RPBE gives a single Ru adatom at a B step (with a triangular microfacet) of fcc Co(111) (remark: the same calculation in r2SCAN+rVV10 missed its lab check on barriers) an Ehrlich-Schwoebel (ES) barrier, exchange mechanism, as descent saddle minus terrace saddle of 0.110 eV.
r2SCAN gives a defect pair of N at the O position and N at the O position in baddeleyite-type hafnium(IV) oxide (on O bonded to 3 Hf at 2.08 Å on average and O bonded to 3 Hf at 2.08 Å on average, magnetization 2 μB per cell at charge +2 and 1 μB per cell at charge +1) (remark: the spin is unsure; such energies were too low in their lab check) a vertical emission energy for recombination of a conduction band electron with the defect in charge state +2 of 1.64 eV and a vertical photoionisation energy for electron release from charge state +1 of 3.97 eV.
r²SCAN-D4/SMD//B3LYP-D4 with 12 explicit outer waters predicts that the ligand substitution reaction [Bi(NH$_3$)$_3$(H$_2$O)$_5$]³⁺ + NH$_3$ → [Bi(NH$_3$)$_4$(H$_2$O)$_4$]³⁺ + H$_2$O in water (remark: the same calculation in ωB97M-V/SMD missed its lab check; the method's mean absolute error on like measurements is 2.9 log units) has a log stability constant (log₁₀ K) at 25 °C of 4.5.
B2GP-PLYP-D3(BJ)//ωB97X-D3(BJ) gives the gas-phase dissociative electron attachment e⁻ + BCpMe2 → BCpMe⁻ + CH3 (remark: not checked against measurements) a reaction threshold energy from thermochemistry at 0 K of 3.03 eV.
BEEF-vdW on rescaled rev-vdW-DF2 geometries gives the Ru(10$\bar{1}$1) slab with a single In-for-Ru substitution at 4.4 Å depth (remark: the same calculation in rev-vdW-DF2 missed its lab check on pure metals) a substitution energy E$_{sub}$ with InH$_3$ gas minus 3/2 H$_2$ as the In reservoir and solid Ru as the Ru reservoir of -0.98 eV.
RPBE predicts that Sn diffusion along the coincidence interface of Rh(111) with O-terminated α-quartz SiO2(0001) (matched at 13:4 surface cells, rotated by 13.9°, SiO2 strained by -1.5% and -1.5%) (remark: the same calculation in r2SCAN missed its lab check; an idealized interface; metastable, as the host can rebuild around the defect; may depend on the cell's width) has an activation energy difference relative to bulk diffusion, along the easiest direction of -0.82 eV and an activation energy in the easiest direction minus the bulk value, plus the segregation energy of -1.71 eV.
transition-state theory with Eckart tunneling on CCSD(T)//ωB97X-D3(BJ) gives the gas-phase reaction GeCl(NH$_2$)$_3$ + NH$_3$ → Ge(NH$_2$)$_4$ + HCl (remark: the same calculation in ωB97M-V missed its lab check on rates; its basis overbinds saddles with such heavy atoms, so the barrier is probably too low) a log10(k$_∞$/cm³ molecule⁻¹ s⁻¹) at 100 °C of -18.7, a log10(k$_∞$/cm³ molecule⁻¹ s⁻¹) at 200 °C of -17.5, a log10(k$_∞$/cm³ molecule⁻¹ s⁻¹) at 300 °C of -16.8 and a log10(k$_∞$/cm³ molecule⁻¹ s⁻¹) at 400 °C of -16.4.
HSE06 gives Sr at the Hf position in hafnium zirconate (HfZrO$_4$) in Pc, No. 7 (M$_{tot}$ = 0 μ_B at q = 0, M$_{tot}$ = 1 μ_B at q = -1) (remark: a lower electronic state was found; one charge is never the lowest (negative U); from an extrapolated curve; such values missed their lab check) a ΔE$_{rel}$ at q = -1, initial geometry q = 0 of 4.34 eV and a Huang–Rhys factor on the q = -1 potential energy surface, starting from the q = 0 structure of 170.
r²SCAN with semicore states predicts that an O atom (bonded to 2 In and 2 Zn at 1.89 to 2.33 Å) in In-Ga-Zn oxide (amorphous, 2:1:1 metal atomic ratio) (defect-free, melt-quenched sample 8) (remark: such values missed their lab check; a learned potential made the glass) has a ¹⁷O NMR quadrupolar coupling parameter C_Q of 3.54 MHz.
r²SCAN+rVV10//rev-vdW-DF2 predicts that CH$_3$CO* → CH$_3$C* + O* on η2-CuAl(001) (Al/Cu-terminated, axis convention b < c < a) (remark: the same calculation in rev-vdW-DF2 missed its lab check) has an activation energy from the adsorbed reactant of 0.87 eV.
r2SCAN gives an H atom (neighbours Ga at 1.57 Å (which has 3 O), Zn at 2.13 Å (3 O); nearest O at 2.52 and 2.53 Å) at an O vacancy with one H 2.7 Å away (charge -1; as H on metal; the missing O was bonded to 1 In, 1 Ga and 1 Zn; the metals nearest to the vacant site are Zn at 1.8 Å, In at 1.8 Å, In at 2.8 Å, In at 2.9 Å and Ga at 3.1 Å) in In-Ga-Zn oxide (amorphous, 4:2:3 metal atomic ratio) (remark: such values missed their lab check, which had only other elements; a learned potential made the glass; metals trap two of the electrons, and in HSE06 such forms are almost never as stable as charge +1) a ²H C_Q of 0.073 MHz and an EFG asymmetry parameter η of 0.12.
r2SCAN predicts that cleavage through a sheet of interstitial O in the (10-10) plane of GaN in P63mc (wurtzite structure, 1.51 O per nm² or 1 per 4 primitive cells of the plane, neutral cell, cut between atomic planes 1.84 Å apart, with Ga and N outermost on both sides) has an unrelaxed cleavage energy at full separation of 4.407 J/m^2.
binary-encounter-Bethe (BEB) theory on G0W0 levels//ωB97X-D3(BJ) gives gaseous Cu(hfac)2 (name: bis(hexafluoroacetylacetonato)copper) (remark: not checked against measurements) an electron-impact ionization rate constant (Maxwellian EEDF, T$_e$ = 2 eV) of 2.8e-16 m³/s, an electron-impact ionization rate constant (Maxwellian EEDF, T$_e$ = 3 eV) of 2.9e-15 m³/s, an electron-impact ionization rate constant (Maxwellian EEDF, T$_e$ = 5 eV) of 2.5e-14 m³/s and an electron-impact ionization rate constant (Maxwellian EEDF, T$_e$ = 10 eV) of 1.7e-13 m³/s.
LAK on r²SCAN geometries gives an O atom (bonded to 1 In, 1 Ga and 1 Zn; 2.76 Å from the defect) at interstitial H (charge -1; as H on metal; nearest metals Zn at 1.6 Å, Ga at 1.9 Å, Ga at 3.0 Å, Ga at 3.1 Å and Ga at 3.2 Å) in amorphous In-Ga-Zn oxide (In:Ga:Zn = 1:2:1) (remark: such values missed their lab check; a learned potential made the glass; usually not the lowest form at this charge) a ¹⁷O NMR quadrupolar coupling parameter C_Q of 5.05 MHz.
DD-PBE0 on HSE06 geometries gives a defect pair of Al at the Si position and Ti at the Hf position in zircon-type hafnium(IV) silicate (charge +2, spin 3/2, about C1 symmetry, nucleus: Ti with 7 O at 1.93 to 2.30 Å, part of the defect, 4.64 Å from the atom with the most spin) (remark: transition-metal guests' couplings missed their lab check; much of the isotropic part may be the PAW potential's error; the orbital term is left out, and may be large) an isotropic part of the ⁴⁷Ti hyperfine tensor of 1.59 MHz.
r²SCAN-D4//ωB97X-D3(BJ) gives the gas-phase protolysis Ir(acac)(CO)2 + (CH3)2NNH2 → Ir(CH3N(CH3)NH)(CO)2 + Hacac (Hacac: acetylacetone (enol), acac: acetylacetonate) (remark: the same calculation in ωB97M-V missed its lab check on activation energies; the saddle lies below the separated products) an activation enthalpy at 298 K relative to the separated reactants on the singlet surface of 52.6 kJ/mol.
rev-vdW-DF2 gives CO$_2$ adsorbed on the Si-terminated Mo$_3$Si(110) surface pre-covered by 17.0 O nm⁻² (periodic surface cell of 1.35 square nanometres) (remark: the surface itself rearranges; the layer rearranges into a lower form than its reference; an adsorbed state may be short-lived; the layer has a lower arrangement that the search missed; the search may have missed a lower arrangement of the layer; may include a further rebuilding of the surface) a r(O–C) within the adsorbate of 1.17 Å.
r2SCAN predicts that a Ga atom (bonded to 4 O; 3.37 Å from the defect) at an O vacancy (charge +2; the missing O was bonded to 3 Ga; nearest metals Ga at 2.2 Å, Ga at 2.3 Å, Ga at 2.3 Å, Ga at 3.4 Å and In at 3.4 Å) in amorphous InGaO_x (In/Ga = 1/5) (remark: not checked against measurements; a learned potential made the glass; without the cell's charged background, about 0.2 eV higher per unit of positive charge; with the core hole its sign may differ) has an initial-state Ga 1s binding energy relative to the average for gallium in the defect-free film of 0.26 eV and an initial-state contribution to the Ga 1s binding energy shift, referenced to the same atom with no defect present of 0.26 eV.
DD-RSH-CAM gives Ag on In's site in wurtzite InN in P63mc a r$_{min}$(Ag–N), charge state q = +2 of 2.07 Å and an Ag displacement from the ideal lattice site, charge state +2 of 0.91 Å.
rev-vdW-DF2//r²SCAN+rVV10 gives NF3 adsorbed on Ge(100)-(2×1), with one OH and one H on each dimer, and every OH on the same side of the row (coverage 0.78 per nm², reacted: split into NF2 (on Ge) and F (on Ge), 1 F-N bond opened) (remark: not checked against measurements; other products may be lower) a reactive adsorption energy E$_{ads}$ vs. gas-phase adsorbate (more negative = stronger binding) of -2.18 eV.
r2SCAN gives Co on Al's site at the threading mixed (a+c) dislocation in AlN in P63mc (Burgers vector 1/3⟨11-23⟩, line along [0001], glide plane (1-100), lowest core structure found, one defect per 10.0 Å of line) (remark: this method missed its lab check in Si; may not be converged with the cell's size) a defect–dislocation interaction energy at defect charge q = -1, with attraction counted as positive of 1.38 eV, a defect–dislocation interaction energy at defect charge q = +1, with attraction counted as positive of 2.30 eV, a defect–dislocation interaction energy at defect charge q = 0, with attraction counted as positive of 1.82 eV and a defect–dislocation interaction energy at defect charge q = -2, with attraction counted as positive of 3.14 eV.
ωB97M-V/C-PCM//B3LYP-D4 predicts that the reaction of the silicon oxynitride model cluster Si(OSiH$_3$)$_2$(NH$_2$)-NHSiH$_3$ with H$_3$PO$_4$ and H$_3$O⁺ in water to break the Si–N bond (microsolvated by 3 additional H2O, c(preassociated etchant) = 1 mol/L, associative path) (remark: this method missed its lab check) has a Gibbs free energy of the product complex relative to the separated reactants at 25 °C of -44.0 kJ/mol.
ωB97M-V/C-PCM//B3LYP-D4 gives acetic-acid-assisted hydrolysis of the Si-O bond in Si(OSiH$_3$)$_2$F-OSiH$_3$, a cluster model of SiO$_2$, in aqueous solution (extra explicit waters: 3, etchant: 1 M, mechanism: associative) (remark: this method missed its lab check) an effective activation Gibbs energy at 25 °C (maximum rise above the lowest preceding minimum, reactants included) of 75.9 kJ/mol and a per-bond log10 TST rate (rate in s⁻¹) for 1 M etchant at T = 25 °C of -0.5.
optB86b-vdW predicts that a bilayer of ZrSSe (S-Zr-Se from the bottom) on ZrSSe (Se-Zr-S from the bottom) in AcB CbA stacking (stacking order: bottom → top, anions: uppercase) (remark: not checked against measurements) has a VBM relative to the vacuum level above of -5.945 eV and an E$_{CBM}$ − E$_{vac}$ (top side) of -5.496 eV.
r²SCAN+rVV10 on rev-vdW-DF2 geometries gives an ordered monolayer of the thiol C10H5F17S (R-SH → RS* + ½ H2, R = 1H,1H,2H,2H-perfluorodecyl) on pristine Ta-terminated θ-TaN (0001) surface (2.69 molecules per square nanometre, with 1 in the computational cell) (remark: not checked against measurements) a substrate work function before coating of 5.24 eV.
r²SCAN with semicore states predicts that a Ga atom (bonded to 4 O at 1.81 to 1.90 Å) (the 2nd highest in coupling of 3 such) in In-Ga-Zn oxide (amorphous, 1:4:1 metal atomic ratio) (defect-free, melt-quenched sample 6) (remark: such values missed their lab check; a learned potential made the glass; the sign means little, as η is near 1) has a ⁷¹Ga quadrupolar coupling constant C_Q of 15.0 MHz.
RPBE predicts that the Si dangling bond with one back bond each to Ge, O and Si near the SiO$_2$/Si$_{0.5}$Ge$_{0.5}$(001) interface (Si$_{0.5}$Ge$_{0.5}$ strained to Si) (0.7 Å into the Si0.5Ge0.5 from interface 2, total charge 0, reaction: Si-H + HF → Si-F + H2) (remark: one path at one site in one model; not checked against measurements) has a forward activation energy of 1.17 eV.
HSE06 predicts that Si at the B position in hexagonal boron nitride (at the measured lattice, charge 0, spin 1/2, about C3v symmetry, nucleus: Si with 3 N at 1.69 Å, part of the defect and with the most spin) (remark: the isotropic part lacks core polarization) has a ²⁹Si HFC A$_{xx}$ (principal value of smallest magnitude) of -744 MHz, a median-magnitude eigenvalue of A(²⁹Si) of -744 MHz and a largest-magnitude principal component of A(²⁹Si) of -930 MHz.
r²SCAN+rVV10 gives the reaction O-SnBr3* + H2O → O-SnBr2(OH)* + HBr (co-reactant's ligand exchange; following O-H* + SnBr4 → O-SnBr3* + HBr; the grafted Sn is bonded to one O of the surface) on hydroxylated α-cristobalite SiO$_2$(101) (single silanols, 4.9 OH/nm²) (computational cell spanning 1.63 nm^2) a top of the slab's occupied states referenced to vacuum before the step of -8.02 eV, a lowest unoccupied energy level of the starting slab with respect to vacuum of -3.98 eV and a change in outward dipole moment per cell from the initial surface to the transition state of -0.42 e Å.
r2SCAN predicts that an In atom (bonded to 4 O and 1 H; to 6 O without the defect; 2.03 Å from the defect) at an O vacancy with one H 3.6 Å away (charge -1; as H on metal; the missing O was bonded to 2 In and 1 Zn; the metals nearest to the vacant site are Zn at 1.4 Å, Ga at 1.5 Å, In at 2.4 Å, Zn at 2.9 Å and Zn at 3.5 Å) in a-InGaZnO$_4$ (cooling rate 3 K/ps) (remark: such values missed their lab check, which had only other elements; a learned potential made the glass; metals trap two of the electrons, and in HSE06 such forms are almost never as stable as charge +1) has a ¹¹⁵In nuclear quadrupole coupling constant (C_Q) of -150 MHz and an EFG asymmetry parameter η of 0.66.
rev-vdW-DF2 predicts that the formation of one Al adatom and one surface-bound acac ligand from Al(acac) adsorbed on Rh(100) (acac: acetylacetonate) (remark: this method puts whole depositions too far uphill) has a reaction energy with each species adsorbed separately of 0.55 eV.
HSE06 on r²SCAN geometries gives an O vacancy with one H 4.3 Å away (charge 0; as H on metal; the missing O was bonded to 2 In and 2 Zn; the metals nearest to the vacant site are Zn at 1.9 Å, In at 2.1 Å, Zn at 2.2 Å, Zn at 2.6 Å and Zn at 3.2 Å) in In-Ga-Zn oxide (amorphous, 1:1:2 metal atomic ratio) (remark: not checked against measurements; a learned potential made the glass; it may ionize in a larger cell; this form is never the stable one in HSE06) a standard deviation of the complete electron paramagnetic resonance line shape from hyperfine coupling to indium, gallium and hydrogen nuclei of 150.0 mT, a standard deviation σ of the entire In, Ga and H hyperfine pattern in ESR after removing the nucleus with the largest contribution of 17.3 mT and an unpaired-spin participation ratio relative to the cell size (about 160 atoms) of 0.085.